Computed values

formula & space group & case & theory & minimum distance between the two vanadium atoms [Å] \\
\hline
Ta$_6$VMo$_5$C$_2$N$_6$ & P4mm, tetragonal & middle pair & r2SCAN & 4.309 \\